Simulation summary

GGA-PBEsol gives Au3 Ca2 Ga4 Pd1 (C222, no. 21) a density of states N(E) averaged over approximately E_F ± 0.4 eV of 0.416 states/eV per atom.

HSE12 predicts that Al1 Ba1 Cu2(11-20) surface (R-3m, no. 166) (12.8 Å film) (remark: doubtful: it includes the strain energy of another functional's geometry) has a surface energy per unit area of 0.89 J/m2.